Simulation summary

At the RPBE ΔSCF on r2SCAN+rVV10 geometries level, a C atom (in C10H10Co2O4; bonded to O and Co, and to Ir of the surface) of reacted dicobalt hexacarbonyl tert-butylacetylene (split into C10H10Co2O4 (on Ir), CO (on Ir and O) and CO2 (with O from the slab, with no bond to the surface)) on (111) surface of iridium with 25% of its fcc hollows occupied by oxygen in a 2×2 superstructure (at a coverage of 0.98/nm²) (remark: not checked against measurements; other products may be lower) shows a core-level C 1s binding-energy shift (relative to C bonded to O and Co in gaseous CCTBA, after adding the adsorbate-free surface's work function) of -1.83 eV.
At the r2SCAN+rVV10 level, one Cu atom on free-standing monolayer 1H-MoS2 with a 21.8° tilt boundary of pentagons and heptagons, with S-S bonds (remark: this method missed its lab check) shows an E_ads at the most favorable site, referenced to the isolated atom, positive for binding of 3.62 eV, an E_TS − E_free atom for penetration through the sheet of -3.31 eV, an adsorption energy at the most stable site relative to bulk Cu, negative if more stable than the bulk of 0.52 eV, a saddle-point energy for Cu permeation through the sheet, relative to bulk Cu of 0.82 eV, a ΔE at the most stable site, relative to an adatom on the defect-free sheet of -1.84 eV and an energy at the through-sheet saddle point with respect to an adatom on the defect-free sheet of -1.53 eV.
At the PBE0-D3(BJ) level, the gas-phase reaction Ti(CH3CH(CH3)O)4 → TiH(CH3CH(CH3)O)3 + CH3C(CH3)O shows an imaginary frequency of the transition state (magnitude) of 119 cm^-1, a breaking C-H bond distance at the TS of 2.106 Å, a breaking Ti-O bond distance at the TS of 2.282 Å and a transition-state Ti–H distance for the bond being formed of 1.753 Å.
According to r²SCAN, an In atom (bonded to 6 O; 2.72 Å from the defect) at interstitial H (charge -1; as a hydroxyl; nearest metals Ga at 2.5 Å, In at 2.5 Å, In at 2.6 Å, In at 2.7 Å and Zn at 2.8 Å) in amorphous In-Ga-Zn oxide (In:Ga:Zn = 1:1:4) (remark: not checked against measurements; a learned potential made the glass; it may ionize in a larger cell; metals trap two of the electrons, and in HSE06 such forms are almost never as stable as charge +1; includes a lasting rearrangement of the glass; without the cell's charged background, about 0.2 eV higher per unit of positive charge; with the core hole its sign may differ) has an initial-state In 1s core-level shift (CLS) from the mean In binding energy in the defect-free film of 0.07 eV and an initial-state contribution to the In 1s binding energy shift, referenced to the same atom with no defect present of 0.19 eV.
At the ωB97X-D3(BJ) level, the first-order saddle point on the gas-phase potential energy surface for HfI4 + SiH(NH2)3 → HfHI3 + SiI(NH2)3 (singlet path; second reactant: a molecular model of a hydride on nitride; surface modeled: silicon nitride) (remark: another of the model's groups binds in the highest saddle, which may lie too low) shows an imaginary frequency ν‡ (absolute value) of 77 cm^-1, a length of the additional Hf-Si bond between the two reactants of 3.10 Å, a Mayer bond order of the additional Hf–Si bond between the two reactants of 0.15, a length of the additional Hf-N bond between the two reactants of 2.34 Å, a Mayer bond order of the additional Hf–N bond between the two reactants of 0.44 and a q_Hirshfeld (first reactant fragment) of -0.16 e.
At the HISS level, Ta_Hf in orthorhombic HfO2 (space group #29) (spin magnetic moments of 1 and 0 μB in charge states -2 and -3, respectively, metastable in charge state -3) (remark: one charge is never the lowest (negative U)) shows a ΔQ (-2/-3) of 9.13 amu^½ Å and a maximum atomic displacement between charge states -2 and -3 of 0.53 Å.
At the PBE0-D3(BJ) level, the gas-phase reaction Sn(iPr)(NMe2)3 + HF → SnF(NMe2)3 + C3H8 (remark: not checked against measurements; the barrier from the reactants' complex may be much higher) shows an enthalpy of activation, ΔH‡, at T = 298 K for a single step, with separated reactants as the zero of enthalpy of 83.0 kJ/mol and a ΔS_act at 298 K, 1 bar (one step, reactants at infinite separation) of -148 J/(mol K).
According to r2SCAN on r2SCAN+rVV10 geometries, a surface Ta atom (bonded to 5 N, and to N of the adsorbate; 0.6 Å below the adsorbate-free surface's top heavy atom) beside reacted N2O (split into N2 (on Ta) and O (on Ta)) on structurally distorted (100)-oriented cubic TaN with a bare surface (at a coverage of 0.65/nm²) (remark: the thin slab distorts; the surface is metastable, as it has a lower form; other products may be lower) has a Ta Bader charge (ground state) of 1.88 e and a final-state Bader charge of Ta, including the core-hole charge of 1.42 e.
According to r²SCAN, O at the coincidence interface of Mo(110) with Ti(0001) (one solute atom per 1.05 nm², matched at 15:14 surface cells, rotated by 0.4°, Ti strained by 1.4% and -0.6%) (remark: not checked against measurements; an idealized interface, with no sites tried inside the Ti; the partner has distorted; a lower, rearranged form isn't counted; the host has moments that may be an artifact) has a free-surface segregation energy from an interstitial site in bulk Mo (negative if bound) (solute on the Ti fracture surface) of -5.85 eV.
At the HSE06 on r2SCAN geometries level, an O atom (bonded to 1 In, 1 Ga and 1 Zn; 3.19 Å from the defect) at an O vacancy holding one H (charge -1; as H on metal; the missing O was bonded to 1 In and 2 Zn; nearest metals Zn at 1.6 Å, Zn at 1.9 Å, In at 2.0 Å, Zn at 3.0 Å and Zn at 3.1 Å) in a-InGaZnO (In:Ga:Zn = 1:1:2) (remark: such values missed their lab check; a learned potential made the glass; it may ionize in a larger cell; metals trap two of the electrons, and in HSE06 such forms are almost never as stable as charge +1) shows a C_Q(¹⁷O) of 4.51 MHz.
According to r2SCAN on r2SCAN+rVV10 geometries, a C atom (bonded to 3 H and N; one of 6 alike) of gaseous tris(dimethylamido)bismuth (Bi(NMe2)3) (molecule in isolation) has a C Bader charge (ground state) of 0.51 e, a final-state Bader charge of C, including the core-hole charge of -0.74 e and a CLS_max − CLS_min for C 1s over like atoms (initial state) of 0.27 eV.
At the rev-vdW-DF2//r2SCAN+rVV10 level, dichlorobis(cyclopentadienyl)hafnium adsorbed on a full inhibitor layer of acetylacetone (enol) (bound by Hacac → C5H7O2* + ½ H2; 2.7 per nm²), less one molecule per cell, on bare W(110) (1.48 nm² cell) (remark: not checked against measurements) shows a molecular adsorption energy, E(surface + molecule) − E(surface) − E(molecule) of -1.70 eV.
According to r²SCAN, a Si dangling bond (backed by two Si and one Ge, a centre of the Pb family) near the interface of SiO2 on Si0.75Ge0.25(001) strained to Si (0.9 Å into the Si0.75Ge0.25 from interface 1, total charge 0, reaction: Si-H → H in one of that atom's back bonds) (remark: one path at one site in one model; only H's modes are counted, with one too many at the saddle; the same calculation in HSE06 missed its lab check) has a zero-point energy contribution to the forward reaction barrier for hydrogen (¹H) of 0.000 eV, a ZPE(TS) − ZPE(initial state), D isotope of 0.000 eV, a ZPE correction to the reverse activation energy (H) of -0.008 eV, a ΔZPE of the reverse barrier with deuterium of -0.006 eV, a ZPE(final state) − ZPE(initial state), H isotope of 0.008 eV and a zero-point energy contribution to ΔE of reaction, with deuterium of 0.006 eV.
At the r2SCAN+rVV10 level, the etch step (*Si)(*SiH)2SiH + HBr(g) → (*Si)(*SiH)SiHBr + *SiH2 (HBr breaking the Si-Si chain bond) on (110)-oriented silicon in which every top surface atom carries one H atom (in-plane cell area of 1.25 nm²) shows a transition-state shift in the cell's outward dipole moment, referenced to the surface before the step of -0.68 e Å, a Hirshfeld atomic charge q(Br) of the reacting atom at the TS of -0.28 e, a Hirshfeld atomic charge q(H) of the reacting atom at the TS of -0.04 e and a change Δp in the outward component of the cell's electric dipole moment from the starting surface to the final state with products adsorbed of -0.13 e Å.
At the r2SCAN + Boltzmann transport with a constant mean free path level, tetragonal Ir4YB4 (space group #86) (geometry optimized at the r²SCAN level) (remark: this method missed its lab check; so anisotropic that a polycrystal's value can lie far from the mean) shows an ordinary R_H at 295 K (H ∥ a, low-field limit, negative if electron-like) of 5.55 ×10⁻¹⁰ m³/C, a low-field ordinary R_H (295 K, H ∥ c) of 0.465 ×10⁻¹⁰ m³/C and a direction-averaged ordinary low-field Hall coefficient R_H at 295 K (negative for electrons) of 3.86 ×10⁻¹⁰ m³/C.
At the ωB97M-V//ωB97X-D3(BJ) level, gaseous AsH2I (name: iodoarsine) shows an I 5p component of the MO emptied upon vertical ionization of 79 %, an As 4p component of the MO emptied upon vertical ionization of 12 %, a H 1s component of the MO emptied upon vertical ionization of 4 %, an As 4s component of the MO emptied upon vertical ionization of 4 % and an RMS radius of the orbital vacated by vertical ionization of 1.9 Å.